{"compound": "ZrO2 (polar orthorhombic, No. 29) doped with Al and Ta on 6.25% and 6.25% of the cation sites respectively", "system": "(001) film at -2% biaxial strain, one quasi-random Zr28Al2Ta2O64 cell, single domain, axis 1 the long one and 3 along the polarization as counted from fluorite", "method": "r2SCAN+rVV10", "remark": "not checked against measurements", "elastic stiffness C44 [GPa]": 88, "elastic stiffness C55 [GPa]": 91, "elastic stiffness C66 [GPa]": 119}
{"compound": "monoclinic hafnium oxide", "space_group": "P21/c, No. 14", "system": "Ni_Hf, net spin 1 μB at charge -1 and 2 μB at charge -2", "method": "HISS", "remark": "the spin is unsure; such values missed their lab check", "vertical optical emission energy, conduction band to defect, charge -1 before capture [eV]": 3.46, "vertical electron photoionization energy of the defect in charge state -2 [eV]": 6.03}
{"compound": "gaseous AlMe2(acac)", "system": "name: (acetylacetonato)dimethylaluminium", "method": "ωB97M-V without VV10//ωB97X-D3(BJ)", "dipole moment [D]": 4.69}
{"compound": "Mo(NMe2)4 adsorbed on hydroxylated monoclinic ZrO2(-111), with 4.5 bridging OH per nm²", "system": "coverage 0.75 per nm², intact", "method": "r2SCAN+rVV10", "remark": "a lower magnetic state wasn't used; at best metastable, as a reacted form is lower in r2SCAN+rVV10; a bond of the surface opens", "substrate deformation energy E_def,sub [eV]": 1.01, "deformation energy of the adsorbate [eV]": 2.68, "adsorbate-surface interaction energy E_int at the adsorbed geometry [eV]": -5.32, "adsorption energy contribution from nonlocal vdW correlation [eV]": -1.05}